Computed values

[r²SCAN+rVV10] (0001)-oriented wurtzite AlN between shorted (111)-oriented platinum electrodes, 8 cation planes thick, fcc Pt strained to fit the film, abrupt single-domain model, with 1/3 N removed for each outermost cation at its top interface, polarized toward the top interface, planes counted from the interface that the polarization points away from (remark: not checked against measurements; an electrode reconstructed): g(EF) for cation layer 1 = 0.0062 per eV per cation, g(EF) for cation layer 2 = 0.0011 per eV per cation, g(EF) for cation layer 3 = 0.00011 per eV per cation, g(EF) for cation layer 4 = 3.3e-05 per eV per cation, g(EF) for cation layer 5 = 0.00012 per eV per cation, g(EF) for cation layer 6 = 0.0013 per eV per cation
[r²SCAN+rVV10] metal–ferroelectric–metal stack (P4mm KNbO3 (001) film, VN (001) electrodes, short-circuited), 16 cation planes thick, ending in NbO2 below and KO above, rock-salt VN strained to fit the film, started as one domain, polarized away from the top interface, planes counted from the interface that the polarization points away from (remark: not checked against measurements): g(EF) for cation layer 1 = 0.015 per eV per cation, g(EF) for cation layer 2 = 0.35 per eV per cation, g(EF) for cation layer 3 = 0.0043 per eV per cation, g(EF) for cation layer 4 = 0.43 per eV per cation, g(EF) for cation layer 5 = 0.0047 per eV per cation, g(EF) for cation layer 6 = 0.27 per eV per cation